When the gas-phase reaction P(nPr)3 → PH(nPr)2 + propene is calculated with PBE0-D3(BJ) (remark: not checked against measurements), the activation enthalpy at 298 K (one step) is 284.5 kJ/mol and the activation entropy at 298 K and 1 bar (one step) is 8 J/(mol K).
When the gas-phase reaction SiBr4 + H2S → SiBr3(SH) + HBr is calculated with r2SCAN-D4//PBE0-D3(BJ) (remark: not checked against measurements; the barrier from the reactants' complex may be much higher), the activation enthalpy at 298 K (one step, from separated reactants) is 126.8 kJ/mol.
When the gas-phase reaction Si(NMe2)3(OMe) → SiH(NMe2)3 + HCHO is calculated with PBE0-D3(BJ) (remark: not checked against measurements), the activation enthalpy at 298 K (one step) is 299.8 kJ/mol and the activation entropy at 298 K and 1 bar (one step) is -19 J/(mol K).
We ran PW6B95-D3(BJ)//ωB97X-D3(BJ) (ωB97X-V for some structures) on the gas-phase ligand exchange MoOF4 + SiH3N(CH3)2 → MoO(N(CH3)2)F3 + SiH3F (remark: not checked against measurements) and found that its activation enthalpy at 298 K (from separated reactants, singlet path) is -25.5 kJ/mol.